Computed values

1. gaseous MnCp(OH), name: (cyclopentadienyl)(hydroxo)manganese: binary-encounter-Bethe (BEB) theory on Hartree-Fock orbitals with an ωB97M-V threshold (remark: not checked against measurements; its ionization threshold is unsure; Hartree-Fock's electronic state may differ from DFT's) electron-impact ionization rate coefficient (Maxwellian electrons, kT = 2 eV) 6.8e-16 m³/s, electron-impact ionization rate coefficient (Maxwellian electrons, kT = 3 eV) 4.2e-15 m³/s, electron-impact ionization rate coefficient (Maxwellian electrons, kT = 5 eV) 2.3e-14 m³/s, electron-impact ionization rate coefficient (Maxwellian electrons, kT = 10 eV) 1.1e-13 m³/s
2. gaseous NbCl5(OH2), name: aquapentachloroniobium: binary-encounter-Bethe (BEB) theory on Hartree-Fock orbitals with an ωB97M-V threshold (remark: not checked against measurements; Hartree-Fock's electronic state may differ from DFT's) electron-impact ionization rate coefficient (Maxwellian electrons, kT = 2 eV) 2.7e-16 m³/s, electron-impact ionization rate coefficient (Maxwellian electrons, kT = 3 eV) 2.9e-15 m³/s, electron-impact ionization rate coefficient (Maxwellian electrons, kT = 5 eV) 2.3e-14 m³/s, electron-impact ionization rate coefficient (Maxwellian electrons, kT = 10 eV) 1.3e-13 m³/s
3. gaseous BMe2(NH3), name: amminedimethylboron: binary-encounter-Bethe (BEB) theory on Hartree-Fock orbitals with an ωB97M-V threshold (remark: not checked against measurements) electron-impact ionization rate coefficient (Maxwellian electrons, kT = 2 eV) 2.1e-15 m³/s, electron-impact ionization rate coefficient (Maxwellian electrons, kT = 3 eV) 7.5e-15 m³/s, electron-impact ionization rate coefficient (Maxwellian electrons, kT = 5 eV) 2.8e-14 m³/s, electron-impact ionization rate coefficient (Maxwellian electrons, kT = 10 eV) 1e-13 m³/s
4. gaseous ZnEtCl, name: chloro(ethyl)zinc: binary-encounter-Bethe (BEB) theory on Hartree-Fock orbitals with an ωB97M-V threshold (remark: not checked against measurements) electron-impact ionization rate coefficient (Maxwellian electrons, kT = 2 eV) 2.2e-16 m³/s, electron-impact ionization rate coefficient (Maxwellian electrons, kT = 3 eV) 2e-15 m³/s, electron-impact ionization rate coefficient (Maxwellian electrons, kT = 5 eV) 1.4e-14 m³/s, electron-impact ionization rate coefficient (Maxwellian electrons, kT = 10 eV) 7.6e-14 m³/s
5. gaseous AsH2, name: arsenic dihydride: binary-encounter-Bethe (BEB) theory on Hartree-Fock orbitals with an ωB97M-V threshold (remark: not checked against measurements) electron-impact ionization rate coefficient (Maxwellian electrons, kT = 2 eV) 2.4e-16 m³/s, electron-impact ionization rate coefficient (Maxwellian electrons, kT = 3 eV) 1.8e-15 m³/s, electron-impact ionization rate coefficient (Maxwellian electrons, kT = 5 eV) 1e-14 m³/s, electron-impact ionization rate coefficient (Maxwellian electrons, kT = 10 eV) 4.5e-14 m³/s
6. gaseous Si(OH)3, name: trihydroxosilicon: binary-encounter-Bethe (BEB) theory on Hartree-Fock orbitals with an ωB97M-V threshold (remark: not checked against measurements) electron-impact ionization rate coefficient (Maxwellian electrons, kT = 2 eV) 2.4e-16 m³/s, electron-impact ionization rate coefficient (Maxwellian electrons, kT = 3 eV) 1.5e-15 m³/s, electron-impact ionization rate coefficient (Maxwellian electrons, kT = 5 eV) 8.6e-15 m³/s, electron-impact ionization rate coefficient (Maxwellian electrons, kT = 10 eV) 4.6e-14 m³/s
7. gaseous PHBr, name: bromohydridophosphorus: binary-encounter-Bethe (BEB) theory on Hartree-Fock orbitals with an ωB97M-V threshold (remark: not checked against measurements) electron-impact ionization rate coefficient (Maxwellian electrons, kT = 2 eV) 3.2e-16 m³/s, electron-impact ionization rate coefficient (Maxwellian electrons, kT = 3 eV) 2.4e-15 m³/s, electron-impact ionization rate coefficient (Maxwellian electrons, kT = 5 eV) 1.4e-14 m³/s, electron-impact ionization rate coefficient (Maxwellian electrons, kT = 10 eV) 6.6e-14 m³/s
8. gaseous CaS, name: calcium monosulfide: binary-encounter-Bethe (BEB) theory on Hartree-Fock orbitals with an ωB97M-V threshold (remark: not checked against measurements) electron-impact ionization rate coefficient (Maxwellian electrons, kT = 2 eV) 4.2e-15 m³/s, electron-impact ionization rate coefficient (Maxwellian electrons, kT = 3 eV) 1.7e-14 m³/s, electron-impact ionization rate coefficient (Maxwellian electrons, kT = 5 eV) 5.9e-14 m³/s, electron-impact ionization rate coefficient (Maxwellian electrons, kT = 10 eV) 1.7e-13 m³/s
9. gaseous InMe(OEt), name: ethoxo(methyl)indium: binary-encounter-Bethe (BEB) theory on Hartree-Fock orbitals with an ωB97M-V threshold (remark: not checked against measurements) electron-impact ionization rate coefficient (Maxwellian electrons, kT = 2 eV) 5.6e-16 m³/s, electron-impact ionization rate coefficient (Maxwellian electrons, kT = 3 eV) 3.5e-15 m³/s, electron-impact ionization rate coefficient (Maxwellian electrons, kT = 5 eV) 2e-14 m³/s, electron-impact ionization rate coefficient (Maxwellian electrons, kT = 10 eV) 9.6e-14 m³/s
10. gaseous TiCl2I, name: dichloroiodotitanium: binary-encounter-Bethe (BEB) theory on Hartree-Fock orbitals with an ωB97M-V threshold (remark: not checked against measurements; its ionization threshold is unsure; Hartree-Fock's electronic state may differ from DFT's) electron-impact ionization rate coefficient (Maxwellian electrons, kT = 2 eV) 5.1e-16 m³/s, electron-impact ionization rate coefficient (Maxwellian electrons, kT = 3 eV) 3.9e-15 m³/s, electron-impact ionization rate coefficient (Maxwellian electrons, kT = 5 eV) 2.4e-14 m³/s, electron-impact ionization rate coefficient (Maxwellian electrons, kT = 10 eV) 1.1e-13 m³/s
11. gaseous Pt(acac), name: (acetylacetonato)platinum: binary-encounter-Bethe (BEB) theory on Hartree-Fock orbitals with an ωB97M-V threshold (remark: not checked against measurements; Hartree-Fock's electronic state may differ from DFT's) electron-impact ionization rate coefficient (Maxwellian electrons, kT = 2 eV) 7.5e-16 m³/s, electron-impact ionization rate coefficient (Maxwellian electrons, kT = 3 eV) 4.9e-15 m³/s, electron-impact ionization rate coefficient (Maxwellian electrons, kT = 5 eV) 2.8e-14 m³/s, electron-impact ionization rate coefficient (Maxwellian electrons, kT = 10 eV) 1.4e-13 m³/s
12. gaseous P(CF3), name: (trifluoromethyl)phosphorus: binary-encounter-Bethe (BEB) theory on Hartree-Fock orbitals with an ωB97M-V threshold (remark: not checked against measurements) electron-impact ionization rate coefficient (Maxwellian electrons, kT = 2 eV) 1.3e-16 m³/s, electron-impact ionization rate coefficient (Maxwellian electrons, kT = 3 eV) 1.1e-15 m³/s, electron-impact ionization rate coefficient (Maxwellian electrons, kT = 5 eV) 7.1e-15 m³/s, electron-impact ionization rate coefficient (Maxwellian electrons, kT = 10 eV) 4e-14 m³/s